First-principles data

PBEsol run on Hg2Zn3SSe4 (R3m) finished: volume per atom = 24.2 Å³/atom
HSE06 run on orthorhombic MnB4 (manganese tetraboride) (Immm, orthorhombic), 120° spiral spin structure (remark: doubtful: it includes the strain energy of another functional's geometry) finished: energy difference ΔE with respect to the FM-initialised solution = -19.24 meV per Mn atom
LAK run on rhombohedral LuScO3 (lutetium scandate) (R3m, rhombohedral), with the lattice vectors of GaScO3 finished: orientationally averaged effective hole mass (harmonic average) = 1.068 m_0
r2SCAN run on triclinic RhCoW2 (P1, triclinic) finished: cell parameter a = 5.113 angstrom, b = 5.432 angstrom, c-axis length = 6.927 angstrom, density = 15.91 g/cm³, average distance from each atom to its closest neighbor = 2.649 angstrom
PBEsol+D3(BJ) run on monoclinic Al2Au2S3Te (C2, monoclinic) finished: CBM effective mass = 0.23 m_0
r2SCAN+D3(BJ) run on rhombohedral Zr2HfS3Se3 (R3, rhombohedral), -0.5% uniaxial strain parallel to [11-20] finished: average Poisson strain = 0.096 %
SevenNet-0 (machine-learned potential) run on Hg2Be5S7 (I-4m2) (remark: without LO-TO splitting) finished: highest phonon wavenumber at q = 0 (without LO–TO splitting) = 585 cm^-1
HISS run on tetragonal Au4CoRu4 (I4/mmm, tetragonal), under biaxial strain of -3.6% in the (100) plane (remark: doubtful: this method may have relaxed the cell to another structure than the given one) finished: N(E) within ~0.2 eV of EF = 0.402 states/eV per atom, spin polarization P close to the Fermi level = -19.54 %, highest spin magnetic moment among all atomic sites = 2.557 Bohr magnetons, E(ε) − E(0) = 15.38 meV atom⁻¹, mean biaxial stress (tension positive) = -5.412 GPa
r2SCAN run on monoclinic Al8Pd7Ni (Cm, monoclinic) finished: N(E) within ~0.4 eV of EF = 0.405 states/eV per atom
LDA run on cubic RuTaLiSi (F-43m, cubic) finished: CBM effective mass = 0.33 m_0
MACE-MPA-0 (machine-learned potential) run on trigonal Al5GaAs4Sb2 (P3m1, trigonal) finished: volume per atom = 25.5 Å³/atom
optB88-vdW run on trigonal W3NbSe7Te (P3m1, trigonal), +3% uniaxial strain parallel to [1-100] finished: N(E) within ~0.4 eV of EF = 0.246 states/eV per atom